crystal	case	functional	remark	adsorption energy of the intact molecule, negative when bound [eV]
a-SiO₂ (4.1 OH/nm²)	Mo(CO)6 adsorbed on a full inhibitor layer of pivalic acid (bound by tBuCOOH + OH* → C5H9O2* + H2O; 2.8 per nm²), less one molecule per cell,, 1.45 nm² cell	r²SCAN+rVV10	not checked against measurements; one patch of a glass that a learned potential made; the slab has a lower form	-0.66